HSE06 hybrid DFT gives PbSnSe2 (R3m) a volume of 29.6 Å³/atom.

r2SCAN meta-GGA gives GaP (P42/mnm) a calculated band gap Eg of 1.43 eV. In experiments on GaP (phase not stated), the band gap is 2.26 eV (indirect, approximate).

TM gives Ru2BiSb (Pmc21) (1 + 1 superlattice) a N(E) within ~0.4 eV of EF of 0.883 states/eV per atom.

r2SCAN meta-GGA predicts that rock-salt VC (Fm-3m) (remark: doubtful) has an enthalpy of formation of -0.59 eV atom⁻¹. In experiments on it, the formation enthalpy is -24.1 kcal/mol, or -0.523 eV/atom (cubic face-centered).

MS-PBEl predicts that NbNiGe (Pnma) (remark: doubtful: it includes the strain energy of another functional's geometry) has an enthalpy of formation of -0.58 eV atom⁻¹.

PET-OMAD-S (machine-learned potential) gives ordered Mo0.5W0.5N2 (P-6m2) ((2,2) superlattice) a volume of 9.4 Å³/atom.

DFT (PBEsol) predicts that Ga2BiAs (P-4m2) has a calculated band gap Eg of 0.00 eV.

SCAN+rVV10 predicts that YCu3AsP (P-3m1) ((2,2) superlattice) has an enthalpy of formation of -0.61 eV atom⁻¹.

r2SCAN meta-GGA predicts that Sn4SPoTe2 (Fmm2) has an enthalpy of formation of -0.24 eV atom⁻¹.

r2SCAN meta-GGA predicts that Cs2LaScCd2S6 (Amm2) ((2,2) superlattice) has a volume of 29.2 Å³/atom.

DFT (PBEsol) predicts that FeCo4ZnGa2 (P4/mmm) has an elastic constant C44 of 142.8 GPa, a frequency of the highest optical mode at Γ in the computed cell of 302.3 1/cm, a Poisson's ratio (Hill) of 0.314, a polycrystalline longitudinal sound velocity of 5.936 km s⁻¹, an aggregate shear-wave velocity VS of 3.094 km s⁻¹ and a Debye temperature from elastic wave velocities of 460.3 K.

DFT (PBEsol) predicts that L10 VPt has a N(E) within ~0.4 eV of EF of 0.834 states/eV per atom.

HSE12 predicts that a 2D form of PbAt2 (180°-twisted bilayer with At directly above non-interfacial At) has an electron affinity (EA) of 3.71 eV.

r2SCAN meta-GGA predicts that CuNiO2 (P-4m2) ((2,2) superlattice) has a N(E) within ~0.4 eV of EF of 0.540 states/eV per atom, a Voigt–Reuss–Hill shear modulus of 34.75 GPa, a Young's modulus (Voigt–Reuss–Hill average) of 98.22 GPa and a Poisson's ratio (Hill) of 0.413.

HSE06 hybrid DFT gives Fe3Pt4Ni (I4/mmm) (remark: doubtful: the cells may be in different spin or electronic states, so their differences needn't come from the stated change) a N(E) within ~0.4 eV of EF of 0.358 states/eV per atom, a spin polarization P close to the Fermi level of -42.44 % and a maximum site-projected spin moment of 3.675 Bohr magnetons.

PBEsol+DMFT predicts that Ni2C (P63/mmc) has a largest paramagnetic-state d-shell local moment at long times of 0.022 Bohr magnetons, a maximum instantaneous local moment of a d shell of 1.075 Bohr magnetons and a quasiparticle mass enhancement of 1.224.

MACE-MPA-0 (machine-learned potential) gives Cu2Ni2InSb (Imm2) ((1,1) superlattice) a frequency of the highest optical mode at Γ in the computed cell of 271.0 1/cm.

DFT (PBEsol) predicts that Y4PdAuPb2 (Pm) (1 + 1 superlattice) has a N(E) within ~0.4 eV of EF of 0.664 states/eV per atom.

r2SCAN meta-GGA predicts that SrLaRh (Cmcm) has a ρ_calc of 5.534 g/cm^3, a nearest-neighbor distance averaged over all atoms of 3.026 Å, a lattice constant a of 3.961 Å, a b of 23.83 Å, a length of lattice vector c of 4.190 Å and a mean bond length at the Rh site for 2-fold coordination of 2.910 Å.

r2SCAN meta-GGA predicts that CaCo2SiGe (I4mm) has an enthalpy of formation of -0.50 eV atom⁻¹.

r2SCAN meta-GGA gives BaSrCoGe (Pm) ((2,2) superlattice) an enthalpy of formation of -0.18 eV atom⁻¹.

vdW-DF2 gives MnFe (Cmcm) (remark: doubtful: it includes the strain energy of another functional's geometry) an enthalpy of formation of 0.14 eV atom⁻¹.

DFT-LDA gives MnCoFe2Al8 (P4/mmm) ((1,1) superlattice) a total magnetic moment per atom of 0.10 Bohr magnetons per atom.

HSE06+D3 gives a 2D form of Sb2S2Te (bilayer, 180° twist, S on top of S) a lattice constant a of 3.992 Å, a nearest-neighbor distance averaged over all atoms of 2.754 Å, a thickness t measured between outermost atomic centres of 17.46 Å and a spacing d between monolayer centers in the bilayer of 10.59 Å.

r2SCAN+D3(BJ) predicts that a 2D form of ordered AgBr0.5I0.5 (two monolayers stacked with a 180° twist, iodine over hollow sites) (remark: doubtful) has an ionization potential of 6.33 eV.

DFT (PBEsol) gives SiSe2 (I-42d) a Voigt–Reuss–Hill shear modulus of 15.34 GPa, a Young's modulus (Voigt–Reuss–Hill average) of 37.71 GPa, an elastic constant C11 of 45.95 GPa, an elastic constant C12 of -1.66 GPa, an elastic constant C13 of 22.81 GPa and an elastic constant C33 of 38.43 GPa.

PET-OMat-S (machine-learned potential) predicts that ordered Ba0.5Ca0.5Mg0.75Cd0.25 (Cmm2) ((2,2) superlattice) has a volume of 35.1 Å³/atom.

HSE06 hybrid DFT gives ordered Ba0.5Ca0.5Au3Ga (P4mm) ((1,1) superlattice) (remark: doubtful: it includes the strain energy of another functional's geometry) an enthalpy of formation of -0.50 eV atom⁻¹.

DFT (PBEsol) predicts that Zn2Si (Fm-3m) has a frequency of the highest optical mode at Γ in the computed cell of 250.3 1/cm, a Poisson's ratio (Hill) of 0.367, a polycrystalline longitudinal sound velocity of 4.649 km s⁻¹, an aggregate shear-wave velocity VS of 2.128 km s⁻¹ and a Debye temperature from elastic wave velocities of 281.0 K.

MACE-MPA-0 (machine-learned potential) gives In3AsSb2 (F222) an enthalpy of formation of 0.01 eV atom⁻¹.

r2SCAN meta-GGA predicts that Co2Ni (Pnma) has a total magnetic moment per atom of 1.42 Bohr magnetons per atom.

optB88-vdW predicts that CdHgMg4S2Te3Se (Cm) (1 + 1 superlattice) has an electron effective mass m* of 0.12 m0.